DFT-PBEsol gives Co₃CuNi₄ (space group No. 10) a net magnetic moment μ of 0.92 μB per atom.
rMS-RPBEl predicts that Fe5Ga2Al (space group I4/mmm) (spins ferromagnetic) (remark: doubtful: it relaxed to a cell whose proportions differ from the given one's by over 8%) has a net magnetic moment μ of 1.38 μB per atom.
r²SCAN+rVV10 gives TaCo (space group No. 129) a net magnetic moment μ of 0.62 μB per atom.
rMGGAC gives RbFeO₆I (space group No. 149) (at 5 GPa) a net magnetic moment μ of 0.22 μB per atom.
hybrid DFT (HSE06) gives HfMn₂Ni₉ (space group No. 123) a net magnetic moment μ of 1.04 μB per atom.
DFT-PBEsol predicts that CaMn₂P₂ (space group No. 139) (+1% biaxial strain in the (001) plane) has a net magnetic moment μ of 0.37 μB per atom.
rev-vdW-DF2 gives ZrCrNi₄Te₆ (space group No. 6) (on the lattice of ZrTiNi4Te6) a net magnetic moment μ of 0.08 μB per atom.
DFT-PBEsol predicts that Mn₂Fe₅In (space group No. 139) (on the lattice of Mn2Fe5Al) (remark: doubtful) has a net magnetic moment μ of 1.21 μB per atom.
DFT (r2SCAN) predicts that Ni₅Cu (space group No. 187) (-0.75% biaxial strain in the (0001) plane) has a net magnetic moment μ of 0.57 μB per atom.
hybrid DFT (HSE06) gives CaFeIrGe₂ (space group No. 119) a net magnetic moment μ of 0.43 μB per atom.
SOGGA11 gives Cs2NaTiCl6 (space group Fm-3m) (at 6 GPa) a net magnetic moment μ of 0.10 μB per atom.
OFR2 predicts that ordered Hf₀.₅Zr₀.₅Co₂ (space group No. 164) has a net magnetic moment μ of 0.50 μB per atom.
DFT (r2SCAN) predicts that Hf₂CoIn (space group No. 123) (spins alternating (100) planes) has a net magnetic moment μ of 0.00 μB per atom.
MS-PBEl predicts that CuAl2-type FeGe₂ has a net magnetic moment μ of 0.42 μB per atom.
SOGGA11 predicts that CrAl3 (space group I4/mmm) (+1% uniaxial strain along [001]) (remark: not the ground state) has a net magnetic moment μ of 0.46 μB per atom.
DFT-PBEsol predicts that MnCo₂Al₂Ga₂ (space group No. 115) has a net magnetic moment μ of 0.23 μB per atom.
DFT (LDA) gives Cs₂RhF₆ (space group No. 164) a net magnetic moment μ of 0.11 μB per atom.
DFT-PBEsol predicts that Ba₂CrNbO₆ (space group No. 225) (+0.8% uniaxial strain along [111]) (remark: not the ground state) has a net magnetic moment μ of 0.30 μB per atom.
PBEsol+SOC predicts that VAu3 (space group Pm-3m) (on the lattice of VRh3) has a net magnetic moment μ of 0.83 μB per atom.
DFT-PBEsol predicts that NaErO₂ (space group No. 141) has a net magnetic moment μ of 0.75 μB per atom.
optB88-vdW gives CuF₂ (space group No. 64) (on the lattice of AuF2) (remark: doubtful: the run may have ended in a false, metastable or unconverged electronic or spin state) a net magnetic moment μ of 0.00 μB per atom.
PBEsol+SOC gives Fe₇RhNi₂ (space group No. 156) (remark: doubtful) a net magnetic moment μ of 0.47 μB per atom.
hybrid DFT (HSE06) predicts that BaGdFe₄O₇ (space group No. 82) has a net magnetic moment μ of 1.85 μB per atom.
hybrid DFT (HSE06) gives Sm₂BiO₂ (space group No. 139) a net magnetic moment μ of 2.02 μB per atom.
hybrid DFT (HSE06) gives La₄CoPdN₄ (space group No. 65) a net magnetic moment μ of 0.18 μB per atom.
hybrid DFT (HSE06) predicts that FeRhCo₂ (space group No. 123) has a net magnetic moment μ of 2.06 μB per atom.
EV93 gives Mn₅Fe (space group No. 65) a net magnetic moment μ of 3.49 μB per atom.
DFT-PBEsol gives MnNi₁₀ (space group No. 12) (+3.6% uniaxial strain along [010]) a net magnetic moment μ of 0.83 μB per atom.
In experiments on BiFeO3 (perovskite), the saturation moment per atom is 0.01 μB (in a saturating field, 5 K, weak ferromagnetism of canted antiferromagnet, epitaxial film, SQUID magnetometry). B3PW91 predicts that super-tetragonal BiFeO₃ (+1.2% uniaxial strain along [110]) has a net magnetic moment μ of 0.00 μB per atom.
DFT-PBEsol predicts that PuRh2 (space group Fd-3m) has a net magnetic moment μ of 1.57 μB per atom.
DFT-PBEsol gives Cu2FeSnS4 (space group I-42m) (remark: not the ground state) a net magnetic moment μ of 0.47 μB per atom.
DFT (r2SCAN) gives TbPtC₂ (space group No. 38) (remark: doubtful: the cells may be in different spin or electronic states, so their differences needn't come from the stated change) a net magnetic moment μ of 1.46 μB per atom.